Hf1 O6 Pb2 Ti1 in #225 (+2.4% uniaxial strain along [110], other dimensions held) was studied in PBEsol (remark: doubtful), where its effective mass of electrons equals 0.26 mₑ.
Within PBEsol, hexagonal gadolinium(III) oxide (-3% uniaxial strain along [11-20]) (remark: doubtful) is found to have an effective mass of electrons of 2.93 mₑ.
Within PBE, cubic antiperovskite Ca<sub>3</sub>NP is found to have an effective mass of electrons of 0.27 mₑ.
Within PBEsol, antifluorite dipotassium telluride is found to have an effective mass of electrons of 0.29 mₑ.
Experimentally, BaTiO3 (P4mm) has an electron mass of 6.5 m_e (n-type). Within LDA, tetragonal barium titanium oxide in #99 (-4.5% uniaxial strain along [001], other dimensions held) is found to have an effective mass of electrons of 0.57 mₑ.
Within LDA, Hf2 Lu1 Nb1 O8 in #35 (remark: doubtful) is found to have an effective mass of electrons of 1.05 mₑ.
Within mBJ, InPS3 in Immm (remark: doubtful) is found to have an effective mass of electrons of 1.05 mₑ.
In1 Rb1 Te2 in #140 was studied in LDA, where its effective mass of electrons equals 0.27 mₑ.
Br1 Cl5 Cs2 Tl2 in #107 (-3.6% uniaxial strain along [100]) was studied in PBEsol, where its effective mass of electrons equals 0.23 mₑ.
Within rSCAN, Br2 Cl1 Tl3 in #187 (+2.4% biaxial strain in the (0001) plane, other dimensions held) is found to have an effective mass of electrons of 0.31 mₑ.
Within PBE, AlNbO4 in P-4m2 (remark: doubtful) is found to have an effective mass of electrons of 0.72 mₑ.
Within r²SCAN, La1 Lu1 O6 Y2 in #6 (-1% uniaxial strain along [010]) (remark: doubtful) is found to have an effective mass of electrons of 1.21 mₑ.
Al1 O3 Sc1 in #221 was studied in r2SCAN+rVV10, where its effective mass of electrons equals 0.63 mₑ.
Ga5InP6 in P3m1 (on the lattice of Ga5InAs6) was studied in LDA, where its effective mass of electrons equals 0.04 mₑ.
Cr1 Hg2 O4 in #15 was studied in rev-vdW-DF2, where its effective mass of electrons equals 0.74 mₑ.
As measured, SiO2 (amorphous) has an electron mass of 0.5 m_e (film, tunnelling effective mass, thermally grown thin oxide, Fowler-Nordheim tunnelling). Within PBEsol, silicon(IV) oxide in #46 is found to have an effective mass of electrons of 0.60 mₑ.